Calculated properties

aqueous conversion of [Bi(C2H4NO2)2(H2O)4]⁺ (square antiprismatic, singlet, ligand bound by 2 amine N and 2 carboxyl O) to [Bi(C2H4NO2)(C2H5NO2)(OH)(H2O)3]⁺ (pentagonal bipyramidal, singlet, ligand bound by 1 amine N and 2 carboxyl O, protonated at amine N), balanced by liquid water; ligand, in any protonation state: glycinate | ωB97M-V/SMD//B3LYP-D4 with 12 explicit outer waters and a learned potential's vibrations (remark: not checked against measurements; unsure by about 10 kJ/mol) | standard Gibbs free energy change at 25 °C: 12.0 kJ/mol
the reaction Al(N(CH3)2)(EtCp)* → Al(N(CH3)2)* + (EtCp)* on Al/Ru-terminated RuAl(110) | optB88-vdW//rev-vdW-DF2 (remark: this method puts whole depositions too far uphill; an adsorbate's ring lies on the surface, and has nearly left its metal) | ΔE$_{rxn}$ (species adsorbed separately): -0.15 eV
silicon (100)-(2×1) surface with one OH group and one hydrogen atom per dimer and the groups lined up on one side of the row, band of the Si-O stretch of OH bonded to Hf and Si (one mode per cell) at the reacting site before the step O-H* + O-HfCl3* → (O)2HfCl2* + HCl (earlier: HfCl4 binds at O-H and loses Cl as HCl), simulation cell of 1.2 nm² | rev-vdW-DF2 | d$_{avg}$ of the bonds involved in the stretching mode: 1.739 angstrom
Al-doped t-ZrO$_2$ (P42/nmc, 6.25% cation substitution, 1.56% of O sites vacant for charge compensation, dopants filling successive cation planes normal to the polar-phase c axis), Zr$_{30}$Al$_2$O$_{63}$ supercell, zero stress | DFT-r2SCAN (remark: the same calculation in r2SCAN+rVV10 missed its lab check) | mean strain-clamped static permittivity, electronic plus ionic: 45.2 | lowest principal static dielectric constant at constant strain: 19.5 | median principal value of the static relative permittivity tensor, constant strain: 55.7 | highest principal static k value at fixed strain: 60.3
Si$_{0.5}$Ge$_{0.5}$(100) with 13.1 O atoms per nm² adsorbed onto its 2×1 phase of doubly Cl-occupied dimers (one Cl on each atom), removal of one surface atom as GeO(g), cell area 1.23 nm² | r2SCAN+rVV10 (remark: not checked against measurements; a rebuilt layer, which a real surface needn't reach; an upper bound; one random arrangement of the alloy) | removal energy at the easiest site found, with any ligands taken from the surface: 2.50 eV
N dangling bond, backed by two Si, with its N atom replaced by Se, near the Si(001)/Si$_2$N$_2$O interface, 0.4 Å into the a-Si$_2$N$_2$O from interface 1 | TASK (remark: one site in one model; one charge is only metastable; a nearby site is lower; a lower state of another sort isn't counted; the same calculation in HSE06 missed its lab check) | ε(+2/+1) − E$_{VBM}$, Si: -0.35 eV | ε(+2/0) − E$_{VBM}$, Si: -0.43 eV
amorphous In-Ga-Zn oxide (In:Ga:Zn = 3:2:1), O atom (bonded to 1 In, 1 Ga and 2 Zn; to 1 Ga and 2 Zn without the defect; 3.06 Å from the defect) at an O vacancy holding one H (charge +1; as H on metal; the missing O was bonded to 1 In, 1 Ga and 2 Zn; nearest metals Ga at 1.9 Å, Zn at 2.3 Å, In at 2.5 Å, Zn at 2.6 Å and Ga at 3.2 Å) | DFT-r2SCAN (remark: not checked against measurements; a learned potential made the glass; includes a lasting rearrangement of the glass; without the cell's charged background, about 0.2 eV higher per unit of positive charge; with the core hole its sign may differ) | initial-state chemical shift of the O 1s binding energy from its mean in the defect-free film: 0.35 eV | initial-state O 1s core-level binding energy shift relative to the same atom in the defect-free structure: 0.33 eV
diffusion of the pair of substitutional Ti and a vacancy on Al sites in bulk CsCl-type RhAl | DFT-PBEsol (remark: not checked against measurements) | activation energy for migration: 2.84 eV
o-hafnium dioxide (No. 29), Ta–N complex (Ta$_{Hf}$–N$_{O}$), charge +1, spin 1/2, on the O site with 3 Hf at a mean 2.10 Å, about C1 symmetry, nucleus: O with 3 Hf at 2.03 to 2.15 Å, 2.84 Å from the atom with the most spin | DFT-HSE06 (remark: the electron may be partly the host's own) | smallest-magnitude principal value of the ¹⁷O hyperfine tensor: -3.78 MHz | intermediate-magnitude principal value of the ¹⁷O hyperfine tensor: -3.86 MHz | ¹⁷O HFC principal value A$_{ii}$ (greatest in magnitude): -13.4 MHz | core-polarization contribution to the ¹⁷O isotropic hyperfine coupling constant: 2.40 MHz
amorphous In-Zn mixed oxide with a molar In-to-Zn ratio of 2:1, Zn atom (bonded to 4 O; 2.73 Å from the defect) at interstitial H (charge -1; as a hydroxyl; nearest metals In at 2.4 Å, In at 2.6 Å, Zn at 2.7 Å, Zn at 2.7 Å and In at 2.8 Å) | DFT-r2SCAN (remark: not checked against measurements; a learned potential made the glass; it may ionize in a larger cell; metals trap two of the electrons, and in HSE06 such forms are almost never as stable as charge +1; without the cell's charged background, about 0.2 eV higher per unit of positive charge; with the core hole its sign may differ) | initial-state chemical shift of the Zn 1s binding energy from its mean in the defect-free film: -0.40 eV | initial-state Zn 1s core-level binding energy shift relative to the same atom in the defect-free structure: -0.25 eV
P on Si's site near the interface of SiO2 on Si3N4, 0.9 Å into the amorphous SiO2 from interface 2, at a site bonded to 1 N + 3 O | DFT-HSE06 (remark: one site in one model; a metastable level; this method missed its lab check; includes rebonding) | vertical charge transition level above the VBM of amorphous Si$_3$N$_4$ (charge 0 → -1): 4.23 eV | E$_{relax}$ after vertical transition (0 → -1): 1.97 eV | total mass-weighted displacement, 0/-1: 6.0 amu^½ Å
zinc-blende gallium monophosphide (No. 216), vacancy–Si complex (V$_{Ga}$–Si$_{Ga}$), charge 0, Cs symmetry, local vibrational mode: the highest of 4, mainly a stretch of P-Si | RPBE at r2SCAN's lattice (remark: the ground state's spin is unsure) | harmonic wavenumber for a supercell of 64 lattice sites with single-k-point sampling: 469 cm-1